Simulation summary

r2SCAN+rVV10 run on Au3CuNbAs3 (space group Cm) finished: calculated band gap = 0.00 eV